DFT results

Task: estimate the r2SCAN result for InAlBr4 (#52).
Answer: hole self-trapping energy 0.81 eV and single-particle level of the hole polaron measured from the VBM 2.08 eV

Q: What does r2SCANh give for HgZn15Si16N32 (#1)?
A: The mean atomic volume is 10.3 A^3/atom.

Task: estimate the HSE06 result for CuAlSi2P4 (#82).
Answer: computed bandgap energy 1.66 eV

Q: What does r2SCAN give for Y3B10Se2 (#139) (without spin polarization)?
A: The ρ is 4.51 g cm⁻³, the cohesive energy is 5.87 eV atom⁻¹ and the electronic density of states at the Fermi level N(E_F) is 0.352 per eV per atom.